Calculated properties

We ran TASK on P_Si + H near the SiO2/Si(001) interface (3.7 Å from interface 1 on the Si side) (remark: one site in one model; shallow levels aren't counted) and found that its defect charge stable across the Si bandgap is 0.00 e.